Calculated properties

HSE06 run on ZrFeH (#51) (remark: doubtful: the cells may be in different spin or electronic states, so their differences needn't come from the stated change) finished: D(E) averaged from about 0.4 eV below to about 0.4 eV above E_F = 0.322 states/eV per atom